Computed values

orthorhombic Mo3RhB3 [No. 63] / r²SCAN (remark: metallic, and in good metals electrons carry most of the heat) / bulk-to-shear modulus ratio: 1.75 / compressional wave velocity: 7.74 km s⁻¹ / speed of sound (transverse waves): 4.40 km s⁻¹ / Debye sound velocity vD: 4.90 km s⁻¹ / Debye temp.: 657 K / minimum lattice thermal conductivity κ_min: 1.9 W/m·K